the reaction CCHCHCHC* → CHCHCHC* + C* on Ru(0001) was studied in r2SCAN+rVV10//rev-vdW-DF2 (remark: not checked against measurements), where its reaction energy at infinite separation of the adsorbed species equals 0.22 eV. Within ωB97M-V//ωB97X-D3(BJ), dissociative electron attachment to gas-phase BClI2 yielding I⁻ and BClI (remark: not checked against measurements) is found to have a 0 K thermochemical threshold energy of 0.44 eV. Within r2SCAN+rVV10, tetragonal (P42/nmc) ZrO2:Er with Er at a cation-site fraction of 12.5% and compensating V_O at an O-site fraction of 3.12% (no applied stress, one SQS realization with cell contents Zr28Er4O62) is found to have an average Bader charge of Er of 2.23 e, an average Bader charge of Zr of 2.69 e and an average Bader charge of O of -1.36 e. the Σ29 (423)[11-2] symmetric tilt grain boundary in fluorite NiSi2 was studied in RPBE (remark: not checked against measurements), where its work of separation (W_sep) equals 1.18 J m-2. Within DFT-r2SCAN, the Σ9 (221)[1-10] symmetric tilt grain boundary in bcc W (remark: this method missed its lab check) is found to have a GBE of 2.921 J m-2 and an excess volume per unit interface area of 0.24 Å. Within B2GP-PLYP-D3(BJ)//ωB97X-D3(BJ), gaseous MoCl(OH)⁻ (sextet, anion of: chloro(hydroxo)molybdenum) is found to have an E_el(quartet) − E_el(sextet) of 0.37 eV. Within DFT-HSE06, Si on P's site in zinc-blende AlP in F-43m (charge -1) is found to have a shortest Si–Al distance around Si (×4) of 2.37 Å and a k_stretch(Si–Al) for the 4 nearest Al atoms of 8.3 eV/Å². Within optB88-vdW//rev-vdW-DF2, I loss from Ta(NH3)I* to give Ta(NH3)* and I* on the N-terminated (10-11) facet of epsilon-TaN (remark: the same calculation in rev-vdW-DF2 missed its lab check) is found to have an E_TS − E_IS, with the adsorbed reactant as initial state of 0.27 eV. the reaction Mo(CH3NCH2)(N(CH3)2)* → Mo(N(CH3)2)* + CH3NCH2* on Mo(111) was studied in rev-vdW-DF2, where its breaking Mo-N bond distance at the TS equals 2.76 Å, its ν‡ (magnitude of the imaginary frequency, fixed slab) equals 111 cm^-1, its net Bader charge on the adsorbate in the activated complex equals -0.89 e and its ZPE correction to the forward barrier equals 0.01 eV. the reaction RhO(Me-amd)* → Rh(Me-amd)* + O* on Rh(111) (Me-amd: N,N'-dimethylacetamidinate) was studied in r2SCAN+rVV10//rev-vdW-DF2 (remark: this method puts whole depositions too far uphill; the slab's lower magnetic state isn't used), where its reaction energy at infinite separation of the adsorbed species equals 0.16 eV. Within DFT-r2SCAN, a Cd_{C} center in 4H-silicon carbide (site 2b, first coordination shell 4 × Si, average site–Si distance 1.88 Å) is found to have a Cd–Si nearest-neighbour bond length for charge +4 of 2.38 Å, a cadmium displacement from the lattice site in the +4 charge state of 0.12 Å, a Cd–Si nearest-neighbour bond length for charge +3 of 2.32 Å, a cadmium displacement from the lattice site in the +3 charge state of 0.14 Å, a Cd–Si nearest-neighbour bond length for charge -1 of 2.24 Å and a cadmium displacement from the lattice site in the -1 charge state of 0.05 Å. An O atom (bonded to 3 Ga; 3.67 Å from the defect) at interstitial H (charge +1; as a hydroxyl; nearest metals Ga at 2.4 Å, Ga at 2.5 Å, Ga at 2.7 Å, Ga at 3.1 Å and Ga at 3.3 Å) in non-crystalline Ga2O3 was studied in LAK on r2SCAN geometries (remark: such values missed their lab check; a learned potential made the glass; includes a lasting rearrangement of the glass), where its ¹⁷O quadrupolar coupling constant C_Q equals -4.21 MHz. Within ωB97M-V//PBE0-D3(BJ), gaseous [WF5]2 (remark: a ground state's spin is unsure) is found to have a relative energy of the broken-symmetry singlet (triplet = 0) of 0.7 kJ mol⁻¹. Within PBEsol (partly with r2SCAN force constants) + T-matrix and Boltzmann transport, a Mg_{Ge} center in zincblende GeSi in F-43m (ordered host, 1×10²⁰ defects per cm³ in charge state -2, at 300 K, within the RTA, excluding free-carrier scattering) (remark: the same calculation in r2SCAN missed its lab check on dopants that give free carriers; the change in the bonds probably reaches beyond the atoms calculated; the real, disordered material conducts heat much less well) is found to have a frequency at which the cumulative κ_L reaches 50% of its total of 1.3 THz and a MFP below which phonons contribute 50% of the lattice thermal conductivity of 840 nm. a tantalum adatom on copper (110) was studied in RPBE (remark: the same calculation in r2SCAN+rVV10 missed its lab check on barriers; the adatom is metastable, as it's lower once it enters or rearranges the surface), where its lowest hopping diffusion barrier equals 0.047 eV, its hopping diffusion barrier E_hop along the next-easiest direction after the easiest equals 2.020 eV and its activation barrier for atomic exchange between the adatom and the surface layer equals 0.047 eV. H⁺ release in aqueous medium ([OsO4] + H2O ⇄ [OsO4(OH)]⁻ + H⁺) was studied in ωB97M-V/SMD//B3LYP-D4 with no outer waters and a literature proton hydration energy (remark: this method missed its lab check; the method's mean absolute error on like measurements is 4.1 log units), where its acid ionization constant (pK_a) at 25 °C equals 17.2 and its standard free energy of reaction (ΔG°_r, 25 °C) equals 98.3 kJ mol⁻¹. gaseous Ti(NMe2)⁺ (triplet, cation of: (dimethylamido)titanium) was studied in PBE0-D3(BJ)//ωB97X-D3(BJ) (remark: the singlet is spin-contaminated, so the true gap is probably about twice this), where its S–T gap E_singlet − E_triplet (without ZPVE) equals 0.41 eV. Within transition-state theory on rev-vdW-DF2//r2SCAN+rVV10, (2,4-dimethylpentadienyl)(ethylcyclopentadienyl)ruthenium adsorbed on amorphous Ta2O5 surface bearing 4.7 OH groups per nm² (cell footprint 1.27 nm², gas pressure set to 10 Pa) (remark: not checked against measurements; one patch of a glass that a learned potential made; the slab has a lower form) is found to have a log10 of the equilibrium fractional coverage by the intact molecule at 250 °C, ignoring reactions of -4.0. The band of the antisymmetric C-H stretch of CH3 bonded to C (2 modes per cell) at the reacting site after the step EtSH → SEt* + H* (EtSH dissociates at a bond to H) on pristine Co(0001) slab (lateral cell size 0.8 nm²) was studied in rev-vdW-DF2 (remark: the product may have lower forms), where its mean internuclear distance r of the bonds taking part in the stretch equals 1.103 Å. Within B2GP-PLYP-D3(BJ)//ωB97X-D3(BJ), gas-phase GeH2Br fragmenting into GeH2 and atomic bromine (remark: not checked against measurements) is found to have a D_0 of 2.49 eV. substitutional Ta on one Al site 1.1 Å below the Al-terminated Al3Ti(110) surface was studied in rev-vdW-DF2, where its vertical offset of Ta above the highest atoms of the clean substrate equals -1.30 Å, its shift of Ta from its lattice site equals 0.20 Å, its shortest d(Ta–Ti) equals 2.74 Å, its shortest d(Ta–Al) equals 2.81 Å, its atoms-in-molecules (AIM) charge of tantalum equals -0.51 e and its maximum atomic displacement d_max in the host equals 0.12 Å. Within r2SCAN+rVV10 on rev-vdW-DF2 geometries, an ordered monolayer of the alkyne C8H6 (Si-H* + R-C≡CH → Si-CH=CHR*, R = phenyl) on H/Si(111) (1 ML, on-top sites) (remark: this kind of calculation missed its lab check) is found to have a packing density with the lowest energy per molecule among 3.13, 3.91 and 5.21 of 3.91 molecules/nm². The reaction HfCl4 → HfCl3* + Cl* on dehydrated a-SiO2 (1.4 free OH nm⁻², strained and exposed Si) (lateral cell area: 1.45 nm²) was studied in rev-vdW-DF2//r2SCAN+rVV10 (remark: not checked against measurements; one patch of a glass that a learned potential made; other bonds change too; the slab has a lower form), where its reaction energy with the products still adsorbed, referenced to the separated reactants equals -1.95 eV. gaseous Hf(NCO) (name: (isocyanato)hafnium) was studied in r2SCAN-D4//ωB97X-D3(BJ) (remark: not checked against measurements), where its first vertical ionization energy equals 6.79 eV, its IP_ad equals 6.59 eV, its EA (vertical) equals 0.68 eV, its AEA equals 0.69 eV and its vertical detachment energy of the anion equals 0.92 eV.